According to r²SCAN+U, CuNiRu2O6 in R3 has a largest atomic moment of 1.59 μB, a magnetisation of 0.34 T, a size of the spin polarisation at Fermi level of 100 % and a lead of parallel spins over the best other order of -51 meV per magnetic atom. At the HSE level, SnNbO3F in Cc shows a magnetic moment of 0.00 μB per atom.